Crystal	Symmetry	Case	Theory	Volume [Å³ per atom]
ordered Ta0.625Nb0.375	P4/mmm	+0.75% biaxial strain in the (001) plane	SOGGA	18
MgV3O8	C2/m	-	r²SCAN	12